Simulation summary

InZnAsSe (R3m, rhombohedral) by r2SCAN+rVV10 → binding energy of a hydrogen-like donor 5.9 meV, orbital radius of a hydrogen-like donor 99.4 Å, static permittivity that screens a point charge 12.4
In6WO12 (R-3) by r²SCAN → binding energy of a hydrogen-like donor 4.2 meV, orbital radius of a hydrogen-like donor 51.9 Å, static permittivity that screens a point charge 33.6
WScN3 (R3c, rhombohedral) by r²SCAN → binding energy of a hydrogen-like donor 3.1 meV, orbital radius of a hydrogen-like donor 38.6 Å, static permittivity that screens a point charge 61.4
ZnMgSe2 (P-4m2, tetragonal) by r2SCAN+rVV10 → binding energy of a hydrogen-like donor 39.8 meV, orbital radius of a hydrogen-like donor 22.7 Å, static permittivity that screens a point charge 8.0
In2TeSe (R3m, rhombohedral) by r²SCAN → binding energy of a hydrogen-like donor 18.5 meV, orbital radius of a hydrogen-like donor 39.9 Å, static permittivity that screens a point charge 9.7
SnZnAg2TeS3 (Cm, monoclinic) by r2SCAN+rVV10 → binding energy of a hydrogen-like donor 13.7 meV, orbital radius of a hydrogen-like donor 48.0 Å, static permittivity that screens a point charge 10.9
AlCd2AgO4 (Pmn21, orthorhombic) by r²SCAN → binding energy of a hydrogen-like donor 42.8 meV, orbital radius of a hydrogen-like donor 17.0 Å, static permittivity that screens a point charge 9.9
Ba2GeAs2 (P21/c) by r²SCAN → binding energy of a hydrogen-like donor 41.2 meV, orbital radius of a hydrogen-like donor 9.9 Å, static permittivity that screens a point charge 17.1
MgHgSe2 (I-42d) by r2SCAN+rVV10 → binding energy of a hydrogen-like donor 12.9 meV, orbital radius of a hydrogen-like donor 44.3 Å, static permittivity that screens a point charge 12.7
In2BeSe4 (I-4, tetragonal) by r2SCAN+rVV10 → binding energy of a hydrogen-like donor 26.2 meV, orbital radius of a hydrogen-like donor 27.2 Å, static permittivity that screens a point charge 10.1
ZnYRbS3 (Cmcm, orthorhombic) by r2SCAN+rVV10 → binding energy of a hydrogen-like donor 164.03 meV, orbital radius of a hydrogen-like donor 4.9 Å, static permittivity that screens a point charge 9.6
Zn3Mg2SeS4 (Imm2, orthorhombic) by r²SCAN → binding energy of a hydrogen-like donor 54.5 meV, orbital radius of a hydrogen-like donor 17.0 Å, static permittivity that screens a point charge 7.8
BeCdTe2 (I-42d, tetragonal) by r2SCAN+rVV10 → binding energy of a hydrogen-like donor 56.5 meV, orbital radius of a hydrogen-like donor 12.7 Å, static permittivity that screens a point charge 9.9
AlLiSe2 (I-42d, tetragonal) by r2SCAN+rVV10 → binding energy of a hydrogen-like donor 130.2 meV, orbital radius of a hydrogen-like donor 8.1 Å, static permittivity that screens a point charge 6.9
pyrite-type MgSe2 (Pa-3) by r2SCAN+rVV10 → binding energy of a hydrogen-like donor 111.9 meV, orbital radius of a hydrogen-like donor 6.5 Å, static permittivity that screens a point charge 9.9
wurtz-stannite CdLi2GeS4 by r²SCAN → binding energy of a hydrogen-like donor 84.8 meV, orbital radius of a hydrogen-like donor 11.6 Å, static permittivity that screens a point charge 7.4
AuNa2Sb (Cmcm, orthorhombic) by r2SCAN+rVV10 → binding energy of a hydrogen-like donor 13.6 meV, orbital radius of a hydrogen-like donor 26.6 Å, static permittivity that screens a point charge 19.6
Ba3(BO3)P (P63/mmc) by r²SCAN → binding energy of a hydrogen-like donor 110.9 meV, orbital radius of a hydrogen-like donor 4.7 Å, static permittivity that screens a point charge 14.8
Zn8Se7S (F-43m) by r²SCAN → binding energy of a hydrogen-like donor 22.3 meV, orbital radius of a hydrogen-like donor 34.3 Å, static permittivity that screens a point charge 9.4
Al2ZnGeN4 (Pmn21, orthorhombic) by r²SCAN → binding energy of a hydrogen-like donor 50.8 meV, orbital radius of a hydrogen-like donor 15.8 Å, static permittivity that screens a point charge 8.9
BeZnSi2N4 (Pc, monoclinic) by r²SCAN → binding energy of a hydrogen-like donor 76.2 meV, orbital radius of a hydrogen-like donor 10.3 Å, static permittivity that screens a point charge 9.1
GaAgTeSe (Cc, monoclinic) by r2SCAN+rVV10 → binding energy of a hydrogen-like donor 9.2 meV, orbital radius of a hydrogen-like donor 68.2 Å, static permittivity that screens a point charge 11.4
AlLaCaO4 (I4mm, tetragonal) by LDA → binding energy of a hydrogen-like donor 27.3 meV, orbital radius of a hydrogen-like donor 12.0 Å, static permittivity that screens a point charge 21.7
Zn5TeSe4 (I-4m2, tetragonal) by r²SCAN → binding energy of a hydrogen-like donor 18.4 meV, orbital radius of a hydrogen-like donor 39.9 Å, static permittivity that screens a point charge 9.8
TlRbS4 (P1, triclinic) by r2SCAN+rVV10 → binding energy of a hydrogen-like donor 145.2 meV, orbital radius of a hydrogen-like donor 5.4 Å, static permittivity that screens a point charge 10.0
calcite-type GaBO3 by r²SCAN → binding energy of a hydrogen-like donor 120.5 meV, orbital radius of a hydrogen-like donor 6.0 Å, static permittivity that screens a point charge 10.0
TaGaSr2O6 (I4/m, tetragonal) by r²SCAN → binding energy of a hydrogen-like donor 78.5 meV, orbital radius of a hydrogen-like donor 3.61 Å, static permittivity that screens a point charge 26.4
beta-NaFeO2-type MgSiN2 by r²SCAN → binding energy of a hydrogen-like donor 83.9 meV, orbital radius of a hydrogen-like donor 10.3 Å, static permittivity that screens a point charge 8.3
InSiS3 (P-31m, trigonal) by r2SCAN+rVV10 → binding energy of a hydrogen-like donor 30.8 meV, orbital radius of a hydrogen-like donor 22.4 Å, static permittivity that screens a point charge 10.6
rutile GeO2 by r²SCAN → binding energy of a hydrogen-like donor 26.7 meV, orbital radius of a hydrogen-like donor 21.0 Å, static permittivity that screens a point charge 12.8
full-Heusler TlNa2Sb by r2SCAN+rVV10 → binding energy of a hydrogen-like donor 0.1 meV, orbital radius of a hydrogen-like donor 563.1 Å, static permittivity that screens a point charge 156.3
Mg2Al2S5 (P-3m1) by r²SCAN → binding energy of a hydrogen-like donor 147.7 meV, orbital radius of a hydrogen-like donor 5.9 Å, static permittivity that screens a point charge 8.2